Simulation summary

r2SCAN molecular dynamics gives one impact of a neutral 25 eV F atom on Si(100)-(2×1), with one F on each dimer atom (incident along the normal, aimed at a point 0.1 Å from the highest Si atom, on a line that passes 0.59 Å from F 1.5 Å above the top and 0.10 Å from Si at the top, slab at 0 K) (remark: one trajectory, not a mean) a max. F depth relative to the highest host atom (positive below, negative above) of -0.01 angstrom, a shortest distance reached between the projectile and any fluorine atom of 1.14 angstrom, a shortest distance reached between the projectile and any silicon atom of 1.31 angstrom, a maximum recoil energy of any Si target atom of 5.88 eV and a maximum recoil energy of any F target atom of 14.39 eV.